At the HSE06+D3 level, trigonal Ca₂PbI₆ (space group P3̄1m) shows a calculated lowest direct bandgap of 4.111 eV and an orientationally averaged effective hole mass (harmonic average) of 2.122 m_0.
At the mTASK level, a (100) film of PtTe₅ (about 10 Å thick, with Se for the outermost Te) shows a calculated E_gap of 0.00 eV.
According to DFT-PBEsol, Zn incorporated on the In sublattice (site 2 of 2) in tetragonal ordered In₀.₃₇₅Ga₀.₆₂₅Sb (space group P4̄m2) (1 in 6) (remark: doubtful) has a substitution energy of 0.11 eV.
At the DFT-r2SCAN level, B incorporated on the C sublattice (next to 1 Mo and 1 W) in monoclinic La₂WMoC₃ (space group Cm) (16.7% B) shows a mean density of states in a window of roughly ±0.4 eV centred on EF of 0.512 states/eV per atom.
At the DFT-HSE06 level, cubic Cr₄Ru₈Be₃Sn (space group Pm3̄m) shows a mean density of states in a window of roughly ±0.4 eV centred on EF of 0.275 states/eV per atom, a DOS spin polarization near EF of 37.50 % and a largest atomic spin magnetic moment of 2.090 μB.
According to PBEsol+DMFT, Bf-titanium monoboride has a max. long-lived d moment (PM state) of 0.113 μB, a highest instantaneous on-site magnetic moment of the d electrons of 1.573 μB and a quasiparticle mass renormalization of 1.141.
At the rMS-RPBEl level, the (100) surface of NbMoO4 (space group I-4m2) (6.0 Å film) shows a work function φ of 3.75 eV.
According to DFT (LDA), MgB (space group R-3m) has a calculated E_gap of 0.00 eV.
According to DFT (LDA), a (0 0 1)-oriented tetragonal Ta₂Mn surface (space group I4/mmm) (19.3 Å film) has a mean density of states in a window of roughly ±0.2 eV centred on EF of 0.772 states/eV per atom.
According to DFT-r2SCAN, NiAs-type MgTe (space group P63/mmc) has a GH of 24.13 GPa, a Young's modulus E in the Hill approximation of 62.38 GPa, an elastic stiffness coefficient c11 of 85.48 GPa, an elastic stiffness coefficient c12 of 37.65 GPa, an elastic stiffness coefficient c13 of 26.24 GPa and an elastic stiffness coefficient c33 of 100.7 GPa.
According to DFT-PBEsol, a neutral Sb interstitial in tetragonal uranium diantimonide (space group P4/nmm) (24-atom cell, U-rich) (remark: doubtful: the cell, or its vacuum, may be too small for this result) has an E_form of 1.80 eV.
According to rev-vdW-DF2, Bi incorporated on the Te sublattice (6-fold site) in rhombohedral Sb₂STe₂ (space group R3m) (under +1.2% of biaxial strain in the (0001) plane, 7.14% Bi) has a lattice parameter a of 4.234 angstrom, a unit-cell edge length c of 28.81 angstrom, a mean dopant–neighbour distance over the 6 closest atoms of 3.165 angstrom and a per-atom volume change ΔV/V0 of 0.335 %.
According to MACE-MPA-0+D3(BJ) (machine-learned potential), a sheet of monoclinic ordered Sn₀.₅Ge₀.₅Se₂ (space group C2/c) (1 layer) has a cleaving energy of 0.40 J/m².
According to SOGGA, Si incorporated on the Ga sublattice in monoclinic Ca₃Cu₇Ga₂ (space group C2/m) (1 in 6) has a mean density of states in a window of roughly ±0.4 eV centred on EF of 0.465 states/eV per atom.
At the DFT (LDA) level, Al substituting for In (site 6 of 6) in In6GaAs7 (space group Cm) (1 in 18) (remark: doubtful: it includes the strain energy of another functional's geometry) shows a substitution energy of -0.56 eV.
At the DFT-r2SCAN level, a neutral Sn vacancy (site 1 of 5) in monoclinic ordered Sn₀.₅Ge₀.₄Si₀.₁ (space group Cm) (30-atom cell) shows a mean density of states in a window of roughly ±0.4 eV centred on EF of 0.219 states/eV per atom.
At the DFT-PBEsol level, monoclinic Ti₅Se₂S₂ (space group C2/m) shows a formation energy of -1.28 eV atom⁻¹.
At the DFT-r2SCAN level, a (3 1 1)-oriented palladium surface (5.8 Å film) shows an E_surf of 1.81 J/m². Experimentally, Pd (fcc, Fm-3m) has a mean surface energy of 2.1 J/m².
According to DFT-r2SCAN, a (1 0 1)-oriented tetragonal FeSn₄ surface (space group P4/mcc) (8.5 Å film) (remark: doubtful) has a work function φ of 4.20 eV.
At the DFT-r2SCAN level, a (1 0 0)-oriented tetragonal Sr₄SbTe₂Cl surface (space group I4/mmm) (9.8 Å film) shows a calculated E_gap of 1.45 eV.
According to DFT-HSE06, Li incorporated on the Ga sublattice in tetragonal Zr₅Co₂Ga (space group I4/mcm) (1 in 4) (remark: doubtful: it includes the strain energy of another functional's geometry) has a substitution energy of 2.17 eV.
According to HISS, a (0 1 0)-oriented monoclinic ZrTi₅C₆ surface (space group C2/m) (4.6 Å film) has a calculated E_gap of 0.00 eV.
At the DFT-PBEsol level, Mg8N4HF3 (space group R-3m) shows an E_onset (α = 10 μm⁻¹) of 3.457 eV, a reflectance R at λ = 589 nm of 16.24 %, a real part of the complex refractive index at 589 nm of 2.344, an extinction coefficient k at 589 nm of 0.108, a real part of the complex refractive index at 193 nm of 2.057 and an extinction coefficient k at 193 nm of 0.767.
According to PET-OMat-S (machine-learned potential), monoclinic Fe₆Co₂PdPtNi₂ (space group Cm) has a GH of 63.05 GPa, a Young's modulus E in the Hill approximation of 166.1 GPa, a highest Γ-point phonon frequency of the simulation cell of 273.5 cm^-1, an E_mix (ref. Fe₃CoPtNi and Fe₃CoPdNi, both Amm2) of -2.010 meV per atom, a Poisson's ratio (Voigt–Reuss–Hill average) of 0.317 and an aggregate compressional wave velocity VP of 4.876 km s⁻¹.
According to DFT-PBEsol, Al incorporated on the Pb sublattice in tetragonal Pb₂CdS₂Se (space group I4/mmm) (1 in 10) has a substitution energy of -0.27 eV.
At the DFT-r2SCAN level, monoclinic ordered Zr₀.₂₅Ti₀.₇₅CoGe (space group Cm) shows an atomic volume of 14.3 Å³/atom.
According to DFT-r2SCAN, Te incorporated on the In sublattice in wolframite indium orthoniobate (1 in 4) has a lattice parameter a of 4.936 angstrom, a b-axis lattice constant of 5.732 angstrom, a unit-cell edge length c of 5.217 angstrom, a mean dopant–neighbour distance over the 6 closest atoms of 2.169 angstrom and a per-atom volume change ΔV/V0 of 1.621 %.
According to DFT-HSE06, Br incorporated on the Cl sublattice in rhombohedral Na₃InCl₆ (space group R3̄) (1 in 18) (remark: doubtful: two programs disagree under PBEsol) has a unit-cell edge length c of 17.98 angstrom.
At the DFT-r2SCAN level, HgAsP (space group P3m1) shows a mean density of states in a window of roughly ±0.2 eV centred on EF of 0.113 states/eV per atom.
At the DFT-HSE06 level, Ge incorporated on the In sublattice in orthorhombic ordered In₀.₅Ga₀.₅P₀.₂₅As₀.₇₅ (space group Cmm2) (1 in 8) shows a calculated largest energy gap near the Fermi level of 0.624 eV and a calculated gap between the highest occupied and lowest unoccupied levels of 0.000 eV.
According to DFT-PBEsol, a neutral Bi vacancy in cubic Zr₄Bi₃ (space group I4̄3d) (28-atom cell) has a mean density of states in a window of roughly ±0.4 eV centred on EF of 0.790 states/eV per atom.
According to N12, Se substituting for S in Nb3S (space group C2) (1 in 8) has a mean density of states in a window of roughly ±0.4 eV centred on EF of 0.672 states/eV per atom.